First-principles data

## AgSr5 (No. 123), ε_biax = +2% in the (100) plane
PBEsol results
remark: doubtful
strain energy per atom: 4.631 meV/atom

## palmierite-type Nb2Ba3O8
M08-SO results
calculated E_gap: 8.23 eV